Calculated properties

formula  space group  system  theory  remark  result
10H-ZnS  P63mc  interchange of one S atom and one Zn atom, charge: 0  r²SCAN  -  ΔE for site exchange of a nearby atom pair 7.51 eV
KF·2H2O  Pmc21  oxygen-site chlorine, Wyckoff site 2a, x = 0, y = 0.3, z = 0.29  r2SCAN+rVV10 with HSE06 band edges  -  charge-state transition level (+/−) referenced to the VBM 4.24 eV; charge-state transition level (+/−) under the CBM 3.03 eV
CdGeN2  I-42d  nitrogen-site carbon, in equilibrium with the competing phases the host would decompose into  r2SCAN with HSE06 band edges  -  defect formation energy at mid-gap 3.12 eV
Nb2Pd3Se8  Pbam  niobium-site tungsten, in the growth limit that most favours this defect  r2SCAN with HSE06 band edges  further charges may be stable  energy of formation for net charge +1 with the electron chemical potential at the VBM -0.27 eV; energy of formation for net charge 0 with the electron chemical potential at the VBM 0.70 eV
Ba3Hf2O7  I4/mmm  (100) surface plane, Ba3Hf2O7 termination above Ba3Hf2O7, from the bulk band edges  HSE  -  conduction band minimum below the vacuum level 0.1 eV
Sr3(AsO4)2  R-3m  (0001) surface plane, Sr termination above 3 O  r²SCAN  -  change in distance of the outermost Sr atoms from the slab midplane on relaxation -0.18 Å
AgGeSiP3  Cm  Cr on Ge's site, in the growth that favours it most  r2SCAN with HSE06 band edges  further charges may be stable  defect formation energy at mid-gap 0.87 eV
SrSiN2  P21/c  silicon interstitial  r2SCAN with HSE06 band edges  further charges may be stable  charge-state transition level (4+/2+) referenced to the VBM 0.69 eV; charge-state transition level (4+/2+) under the CBM 3.38 eV; charge-state transition level (2+/+) referenced to the VBM 1.94 eV; charge-state transition level (2+/+) under the CBM 2.13 eV; charge-state transition level (+/0) referenced to the VBM 2.54 eV; charge-state transition level (+/0) under the CBM 1.53 eV
CdZnS2  P-4m2  self-trapped electron  r²SCAN  no self-trapped carrier was found  self-trapping energy 0.00 eV
Ba6SnNb4O18  R-3m  (10-17) surface plane, BaO termination above O and Ba, from the bulk band edges  r²SCAN  -  ionisation energy 5.3 eV
BaZnO2  Cmcm  (130) surface, ending in Zn over Ba, from the bulk band edges  r²SCAN  -  ionisation energy 3.7 eV
CdGaSbS  R3m  interstitial H  r2SCAN+rVV10 with HSE06 band edges  -  charge-state transition level (+/−) referenced to the VBM 0.57 eV; charge-state transition level (+/−) under the CBM 0.34 eV
Sr6ScCr(BO3)6  R-3  strontium vacancy hopping, ion charge: 2, path: the easiest  r2SCAN+U on a learned potential's paths  -  migration energy barrier 1.84 eV
CuSbTe  C2/m  -  r2SCAN+rVV10  -  calculated electronic band gap of a single layer 0.00 eV
SrLaMnSnO6  P1  -  r2SCAN+U  -  net magnetization 0.4 Bohr magnetons per atom
In6TeO12  R-3  tellurium-site antimony  r2SCAN with HSE06 band edges  -  emission FWHM at room temperature for electron capture in charge state 0 0.61 eV
YAgZrS4  Imma  (001) surface plane, Zr2S4 termination above Ag and, on the other side, Ag termination above 2 S  r²SCAN  -  average surface energy of the two slab faces 0.63 J/m²; occupied surface-state energy relative to the VBM 0.38 eV; half the trace of the mean surface stress tensor (tensile positive) -0.2 N/m
α-CaF2  -  fluorine vacancy  HSE  -  emission FWHM at room temperature for hole capture in charge state 0 0.81 eV
Ti2GeSi  P21/m  dilute P solute  r²SCAN  it replaces Si  enthalpy of solution at saturation 0.52 eV; volume change of the host lattice -2.2 Å³ per solute atom
HgIn4As4Se  R3m  hydrogen in an interstitial position  HSE  -  charge-state transition level (+/0) referenced to the VBM 0.30 eV; charge-state transition level (+/0) under the CBM 0.00 eV
angelellite (Fe4O3(AsO4)2)  -  (1-11) surface plane, O termination above FeO, from the bulk band edges  HSE  -  conduction band minimum below the vacuum level 5.3 eV
hexagonal antiperovskite Ba3SbN  P63/mmc  (10-11) surface, ending in half a plane of N over 2 Ba, from the bulk band edges  r2SCAN+rVV10  -  ionisation energy 2.4 eV
high-pressure clinoenstatite (MgSiO3)  C2/c  oxygen interstitial  HSE  further charges may be stable  charge-state transition level (+/0) referenced to the VBM 0.62 eV; charge-state transition level (+/0) under the CBM 6.01 eV; charge-state transition level (0/2−) referenced to the VBM 2.90 eV; charge-state transition level (0/2−) under the CBM 3.74 eV
Ruddlesden–Popper La4Co3O10  P21/c  (10-1) surface plane, O (out of LaO2) termination above La0.5O0.5 (out of LaO2), La0.5O1.5 (out of LaO2), Co, LaO (out of LaO2), O, Co, O, LaO2, Co, LaO2, LaO2, Co, LaO2 and O  r²SCAN  -  mean tensile surface stress (τ_11 + τ_22)/2 1.1 N/m